Computed values

Calculations on the point defect Si_{i} in AlN with DD-RSH-CAM yield a distance from the Si atom to its nearest neighbour, N (charge +2) of 1.77 Å, a distance from the Si atom to its nearest neighbour, N (charge 0) of 1.66 Å, a distance from the Si atom to its nearest neighbour, N (charge -1) of 1.71 Å and a distance from the Si atom to its nearest neighbour, N (charge -2) of 1.79 Å.
Calculations on Si on B's site in BN (F-43m) with DD-RSH-CAM yield a distance from the Si atom to its nearest neighbour, N (charge +1) of 1.68 Å, a displacement of the Si atom from the lattice site (charge +1) of 0.00 Å, a distance from the Si atom to its nearest neighbour, N (charge -1) of 1.70 Å and a displacement of the Si atom from the lattice site (charge -1) of 0.22 Å.
With r2SCAN, we obtain for Si on N's site in Ta3N5 (Cmcm) (on the 8f site with 4 Ta neighbours at a mean 2.12 Å) (remark: this charge state isn't settled) a distance from the Si atom to its nearest neighbour, N (charge +1) of 1.84 Å, a displacement of the Si atom from the lattice site (charge +1) of 2.27 Å, a distance from the Si atom to its nearest neighbour, N (charge -1) of 1.83 Å and a displacement of the Si atom from the lattice site (charge -1) of 2.26 Å.
With DD-RSH-CAM, we obtain for the point defect Si_{i} in ordered Ga0.125Al0.875N (Cm, no. 8) (ordered alloy) a distance from the Si atom to its nearest neighbour, N (charge +4) of 1.72 Å, a distance from the Si atom to its nearest neighbour, N (charge +2) of 1.77 Å, a distance from the Si atom to its nearest neighbour, N (charge 0) of 1.78 Å, a distance from the Si atom to its nearest neighbour, N (charge -1) of 1.69 Å and a distance from the Si atom to its nearest neighbour, N (charge -2) of 1.78 Å.